Computed values

When an O_i center in ZnGaInO4 (P2/m) (Ga and Zn ordered in rows, charge +1, spin 1/2, about Cs symmetry, nucleus: O with 1 O at 1.31 Å and 2 In at 2.27 Å, part of the defect, 1.31 Å from the atom with the most spin) is calculated with DFT-HSE06 (remark: the state is in doubt), the ¹⁷O principal hyperfine coupling constant (smallest in magnitude) is 41.0 MHz, the intermediate-magnitude principal value of the ¹⁷O hyperfine tensor is 44.4 MHz, the largest-magnitude principal value of the ¹⁷O hyperfine tensor is -188 MHz and the core-polarization contribution to the ¹⁷O isotropic hyperfine coupling constant is 62.7 MHz. We ran DFT-HSE06 on a N_i center in monoclinic HfO2 (P21/c) (charge 0, spin 1/2, about C1 symmetry, nucleus: O with 3 Hf at 2.04 to 2.10 Å, 3.7 Å from the atom with the most spin) and found that its ¹⁷O principal hyperfine coupling constant (smallest in magnitude) is -0.70 MHz, its intermediate-magnitude principal value of the ¹⁷O hyperfine tensor is -0.78 MHz, its largest-magnitude principal value of the ¹⁷O hyperfine tensor is -4.35 MHz and its core-polarization contribution to the ¹⁷O isotropic hyperfine coupling constant is 0.77 MHz.